Simulation summary

Q: What does PBEsol+DMFT give for Mg5TiAl2 (C222)?
A: The largest long-lived d-shell local moment in the paramagnetic state is 0.839 Bohr magnetons, the maximum instantaneous local moment of a d shell is 1.927 Bohr magnetons and the quasiparticle mass enhancement 1/Z is 1.396.